First-principles data

crystal & space group & case & theory & remark & result \\
\hline
Ti3NbMo4 & P4/mmm & - & LDA & - & density of states within about 0.2 eV of the Fermi level 1.405 states/eV per atom \\
Y$_2$Co$_5$As$_2$ & P4/mmm, No. 123 & - & PBEsol & - & density of states within about 0.2 eV of the Fermi level 0.762 states/eV per atom; spin polarisation near the Fermi level -29.69 %; shear modulus (Hill average) 66.85 GPa; Young's modulus (Hill average) 172.8 GPa; elastic constant C11 232.2 GPa; elastic constant C12 75.56 GPa \\
CdSnBi$_2$ & Fm$\bar{3}$m, No. 225 & - & PBEsol+D3(BJ) & - & density of states within about 0.2 eV of the Fermi level 0.575 states/eV per atom; mean Fermi velocity 8.657 10⁵ m/s \\
CoSn2 & I4/mcm & -0.75% uniaxial strain along [001] & optB88-vdW & - & density of states within about 0.2 eV of the Fermi level 0.573 states/eV per atom; energy relative to the unstrained cell 0.352 meV/atom; uniaxial stress, positive in tension -1.023 GPa \\
TiAu2 & I4/mmm & - & PBEsol & - & density of states within about 0.2 eV of the Fermi level 0.613 states/eV per atom; mean Fermi velocity 2.071 10⁵ m/s; spin polarisation near the Fermi level 32.69 %; largest spin moment on one atom 0.209 μB \\
Mn$_3$FeZn$_2$Al$_2$ & Fmmm, No. 69 & - & WC & - & density of states within about 0.2 eV of the Fermi level 0.564 states/eV per atom; spin polarisation near the Fermi level -39.95 %; largest spin moment on one atom 2.572 μB \\
NiCu3Al & I4mm & at 5 GPa & SG4 & - & density of states within about 0.2 eV of the Fermi level 0.427 states/eV per atom \\
TaW$_5$Mo$_4$ & P4/mmm, No. 123 & -1.5% biaxial strain in the (001) plane & LDA & doubtful & density of states within about 0.2 eV of the Fermi level 0.571 states/eV per atom \\